* titanium-doped ZrO₂, antipolar orthorhombic phase (Pbca), dopant concentration 12.5% of cation sites, +2% biaxial strain relative to the polar phase's (111) plane, lowest-energy orientation for this phase, one Zr₂₈Ti₄O₆₄ SQS cell: PBEsol (remark: not checked against measurements) calculated band gap (counting any defect levels) 2.84 eV
* La:HfO₂ in the antipolar Pbca phase, 12.5 cation% La, with compensating V_O on 3.12% of O sites, +2% biaxial strain relative to the polar phase's (001) plane, lowest-energy orientation for this phase, one Hf₂₈La₄O₆₂ SQS cell: LDA (remark: not checked against measurements) calculated band gap (counting any defect levels) 3.79 eV
* cubic zinc-blende GaN with 8.33% of the cations substituted by Li and 8.33% by Ta, zero pressure, one Ga₄₀Li₄Ta₄N₄₈ SQS: r²SCAN+rVV10 (remark: the same calculation in HSE06 missed its lab check) calculated band gap (counting any defect levels) 1.23 eV
* antipolar Pbca HfO₂ co-doped with 3.12% Al and 3.12% Y on the cation sublattice and charge-compensated by 1.56% vacancies on the O sublattice, zero pressure, one Hf₃₀AlYO₆₃ SQS: HSE06 on r²SCAN+rVV10 geometries (remark: not checked against measurements) calculated band gap (counting any defect levels) 5.79 eV
* wurtzite Al₀.₆₇Sc₀.₃₃N with 2.08% Mg and 2.08% Si on the cation sublattice, 0 GPa, one Al₃₀Sc₁₆SiMgN₄₈ quasirandom supercell, spatially uniform +P to −P switching through P6_3/mmc: HSE06 on r²SCAN+rVV10 geometries calculated band gap (at the transition state) 2.99 eV
* O-deficient Ca-doped monoclinic HfO₂ (P21/c), 3.12% of cations replaced by Ca, 1.56% of O sites vacant to balance the dopant and 3.12% more vacant and uncompensated, zero pressure, one Hf₃₁CaO₆₁ SQS: r²SCAN (remark: not checked against measurements; only r2SCAN+rVV10 found the lowest electronic state) calculated band gap (counting any defect levels) 0.44 eV
* P42/nmc tetragonal ZrO₂:(La,Cl), La on 6.25% of cation sites, Cl on 3.12% of anion sites, zero pressure, one Zr₃₀La₂O₆₂Cl₂ SQS: HSE06 on r²SCAN+rVV10 geometries (remark: not checked against measurements; the tetragonal cell is distorted, and is tetragonal only on average) calculated band gap (counting any defect levels) 5.24 eV
* tetragonal (P42/nmc) HfO2 with Y on 12.5% of the cation sites and compensating vacancies on 3.12% of the O sites, with the dopants filling adjacent cation planes in turn, normal to the polar phase's b axis, stress-free, Hf28Y4O62 cell: HSE06 (remark: not checked against measurements; the tetragonal cell is distorted, and is tetragonal only on average) calculated band gap (counting any defect levels) 5.97 eV